First-principles data

Q: What does HSE06 ΔSCF give for the mean line of the regular In atoms inside the amorphous InGaZnO4 in a stack of amorphous InGaZnO4 with an amorphous SiO2 overlayer (remark: one small model of the interface)?
A: The In 3d binding energy relative to gas-phase InCl3 (solid referenced to the valence band maximum of amorphous InGaZnO4, gas to the vacuum level) is -11.27 eV.